Simulation summary

Tetrakis(dimethylamido)hafnium adsorbed on a full inhibitor layer of butylphosphonic acid (bound by BuPO3H2 + OH* → PC4H10O3* + H2O; 5.4 per nm²), less one molecule per cell, on a-Al2O3 with a surface OH coverage of 7.2 per nm² (simulation cell cross-section 1.11 nm²) was studied in ωB97M-V//r2SCAN+rVV10 (remark: not checked against measurements; one patch of a glass that a learned potential made; the reference layer relaxed to a lower form; the slab has a lower form), where its molecular adsorption energy (negative if bound) equals -1.06 eV.
Within optB88-vdW on rev-vdW-DF2 geometries, an ordered monolayer of the phosphonic acid C2H7O3P (R-PO(OH)2 → RPO3H* + ½ H2, R = ethyl) on bare TiN(100) (3.2 molecules per nm², 2 per cell) (remark: this kind of calculation missed its lab check; such changes were mostly too negative; noisy by about 0.05 eV) is found to have a change in work function on coating of 0.38 eV.
Lu3Ru [Pnma] (at the r2SCAN equilibrium geometry, lattice constants ordered c < a < b) was studied in PBEsol + Boltzmann transport with a constant mean free path (remark: the same calculation in r2SCAN missed its lab check), where its apparent carrier density from the size of the mean Hall coefficient at 295 K equals 0.966 ×10²² cm⁻³ and its Hall mobility at 295 K per nm of mean free path equals 1.77 cm²/(V s).
CH3CNCH2 adsorbed on the Al/Rh-terminated RhAl(110) surface was studied in rev-vdW-DF2 (remark: this method missed its lab check), where its formation energy (against CH4(g), NH3(g) and H2(g)) equals 3.46 eV.
Within transition-state theory on rev-vdW-DF2//r2SCAN+rVV10, the reaction SiHCl3(g) → SiHCl2* + Cl* (dissociative adsorption; the two halves go to the two atoms of one dimer) at whichever two nearby dimer atoms give the lowest path (bare Ge and bare Ge) on clean Ge/Si(001)-(2×1) surface with three Ge layers on top (periodic surface cell, 2.36 nm²) (remark: r2SCAN+rVV10 missed its lab check on barriers) is found to have a log10 of the rate of crossing the barrier in s⁻¹ (from the gas at 1 Torr, per free site, 400 °C) of -0.6, a log10 of the rate of crossing the barrier in s⁻¹ (from the gas at 1 Torr, per free site, 600 °C) of -0.2, a log10 of the rate of crossing the barrier in s⁻¹ (from the gas at 1 Torr, per free site, 800 °C) of 0.1, a log10 of the rate of crossing the barrier in s⁻¹ (from the gas at 1 Torr, per free site, 1000 °C) of 0.3, a log10 of the rate constant of crossing the barrier in s⁻¹ (from the adsorbed state, 400 °C) of 8.2 and a log10 of the rate constant of crossing the barrier in s⁻¹ (from the adsorbed state, 600 °C) of 9.0.
Within optB88-vdW//rev-vdW-DF2, the reaction AlH(CH3)2Cl* → Al(CH3)2Cl* + H* on Al/Ni-terminated NiAl(110) (remark: this method puts whole depositions too far uphill) is found to have a reaction energy (each species adsorbed separately) of -0.55 eV.
Within B2GP-PLYP-D3(BJ)//ωB97X-D3(BJ), the gas-phase dissociative electron attachment e⁻ + BMe2(NMe2) → BMe(NMe2)⁻ + CH3 (remark: not checked against measurements) is found to have a thermochemical threshold energy at 0 K of 4.43 eV.
Within G0W0@r2SCAN + r2SCAN relaxation energies, the B_Al defect in MgAl2O4 spinel (remark: the host's gap may be too narrow; the carriers probably lie mostly on the host's atoms; not converged with the cell's size; not checked against measurements) is found to have a transition level above valence band (0/-2) of 7.85 eV.
Within r2SCAN with a full core hole, an O atom (neighbours In at 2.07 Å (which has 5 O), In at 2.08 Å (6 O), In at 2.10 Å (5 O); 2.94 Å from the defect) at an O vacancy (charge +2; the missing O was bonded to 3 In; nearest metals In at 2.4 Å, In at 2.6 Å, In at 2.8 Å, In at 3.8 Å and In at 3.9 Å) in amorphous-phase In2O3 (remark: such values missed their lab check; a learned potential made the glass) is found to have a shift of the onset of the O K-edge absorption (relative to the same atom without the defect) of -0.23 eV and a shift of the centroid of the O K-edge absorption (relative to the same atom without the defect) of -0.05 eV.
the protolytic cleavage of a ligand from Rh(CH2CHCH2)3 by CH3CH(CH3)OH yielding Rh(CH3CH(CH3)O)(CH2CHCH2)2 and CH3CHCH2 in the gas phase was studied in ωB97X-D3(BJ), where its Rh-O distance (new bond in the first product) equals 1.99 Å, its Rh-O Mayer bond order (new bond in the first product) equals 0.61, its Hirshfeld charge on the Rh in the first product equals 0.44 e, its H-C distance (new bond in the second product) equals 1.10 Å and its H-C Mayer bond order (new bond in the second product) equals 0.96.
Within r2SCAN-D4//ωB97X-D3(BJ), the product complex of the gas-phase protolysis Ir(acac)(CO)2 + HCl → IrCl(CO)2 + Hacac (singlet; Hacac: acetylacetone (enol), acac: acetylacetonate) (remark: not checked against measurements) is found to have an enthalpy at 298 K relative to the separated reactants of -42.8 kJ/mol.
The recoil ejection of H from the surface of α-cristobalite SiO2(101) with 2.4 OSiMe3 and 2.4 OH per nm² (single trajectory, topmost H bonded to 1 surface C atom and given 5.152 eV of kinetic energy along the outward normal, 1.63 nm² supercell, T = 0 K) was studied in r2SCAN molecular dynamics, where its rise of the H (at 1.83 fs) equals 0.53 Å, its rise of the H (at 4.37 fs) equals 1.05 Å, its rise of the H (at 8.33 fs) equals 1.55 Å, its rise of the H (at 13.99 fs) equals 2.04 Å and its rise of the H (at 20.91 fs) equals 2.53 Å.
Within CCSD(T)//ωB97X-D3(BJ), O⁻ production by DEA to gas-phase GeOCl with GeCl as the neutral fragment (remark: not checked against measurements) is found to have a thermochemical threshold energy at 0 K of 2.67 eV.
The reaction Si-O + HF → Si-F + H-O of one molecule with one Si-O bond in amorphous SiOCN containing 11 atomic percent hydrogen (modeled as Si40O40N18C10H14) (at one 1.64 Å bond picked for a low product, with the attacked Si bonded to 3 O and 1 C, and the leaving O to 2 Si at an angle of 144° to the bond, with the molecule beside it, before it reacts) was studied in r2SCAN+rVV10 (remark: the glass is a bond-switching model), where its distance from the attacked Si to the leaving O equals 1.69 Å, its distance from the attacked Si to the molecule's F equals 2.91 Å, its distance from the molecule's F to the transferred H equals 0.99 Å and its distance from the leaving O to the transferred H equals 1.41 Å.
the transition state of the gas-phase reaction HfCp2Cl2 + SiH(OSiH3)3 → Hf(Si(OSiH3)3)Cp2Cl + HCl (singlet path; second reactant: a molecular model of a hydride; surface modeled: silica) was studied in ωB97X-D3(BJ), where its H-Cl distance (forming bond) equals 1.51 Å and its H-Cl Mayer bond order (forming bond) equals 0.47.
The reaction N-H* + SiH(NMe2)3 → N-Si(NMe2)3* + H2 (first ligand exchange) on beta-Si3N4 (0001) surface, 6.0 NH2/nm² + 6.0 NH/nm² (periodic surface cell, 1.50 nm²) was studied in ωB97M-V//r2SCAN+rVV10 (remark: not checked against measurements; includes a rearrangement after desorption), where its desorption energy of the gaseous product equals -0.51 eV.